At the B3LYP-D4/C-PCM with no outer waters level, [Sb(C2H3O2)(OH)5]⁻ in aqueous solution (octahedral, singlet, ligand bound by 1 carboxyl O; ligand, in any protonation state: acetate) shows a Sb-O(carboxy) bond length of 2.140 angstrom, a length of the shortest Sb–OH bond of 1.986 angstrom and a largest Sb–O(hydroxido) bond distance of 2.013 angstrom.